DFT results

crystal	space group	system	measured	functional	result
Cs2LiAlAs2	Ibam	-	-	HSE06	computed band gap 2.13 eV
orthorhombic Ba3CaS4	Cmmm	-	-	HSE06	computed least direct gap 3.07 eV; computed band gap with spin-orbit coupling 2.97 eV
monoclinic Ba3GeI2(0 2 1) surface	C2/m	-	-	r2SCAN	surface energy 0.33 J/m2
cubic ScCoRhGa	F-43m	-	-	r2SCAN	net moment 0.00 μB/atom
monoclinic Rb4V2O7	C2/m	-	-	evGW0 from r2SCAN	least direct gap by evGW0 6.68 eV
KTa3S6	P-62m	-	-	r2SCAN	shear modulus 24 GPa; Young's modulus 61 GPa
Bi2Se2S	Pnma	interstitial H	-	the study of a defect (r2SCAN+rVV10, against HSE06's band edges)	defect's formation energy in mid-gap, under the growth that favours it 0.62 eV
rhombohedral SrCaSn6	R-3m	-	-	r2SCAN	volume 28.8 Å³/atom
triclinic Fe2Si4O11	P-1	-	-	r2SCAN+U+rVV10	largest atomic moment 3.66 μB; magnetisation 0.00 T; lead of parallel spins over the best other order -207 meV per magnetic atom
Rh3GaSb	P4/nmm	-	-	r2SCAN	volume 16.3 Å³/atom
tetragonal TiO2 (titania)	I4/m	-	TiO2 (phase not stated): band gap 3.2 eV	HSE06	computed band gap 3.98 eV
breithauptite (nickel antimonide)	-	-	-	r2SCAN	spin polarisation of the current, negative for the minority spin 0.00 %; lowest plasma frequency of any direction 6.26 eV; highest plasma frequency of any direction 6.56 eV; resistivity times mean free path 10.1 10⁻¹⁶ Ω m²; resistivity times mean free path, along the best axis 9.9 10⁻¹⁶ Ω m²; resistivity times mean free path, along the worst axis 10.4 10⁻¹⁶ Ω m²
rhombohedral YCrF6(01-12) surface	R-3	-	-	r2SCAN	adsorption energy of CO by the try's functional -0.61 eV; length of the adsorbed CO's bond 1.119 Å
BaLa2O4	Pnma	(001) surface	-	G0W0 from r2SCAN, with the vacuum from r2SCAN	ionisation energy by G0W0 at the most stable face 5.84 eV; electron affinity by G0W0 0.82 eV
orthorhombic Sr5Co16Si8	Cmmm	-	-	r2SCAN	bulk modulus 34 GPa
monoclinic CsTa3Te3	P21/m	-	-	r2SCAN+rVV10	energy of formation -0.56 eV/atom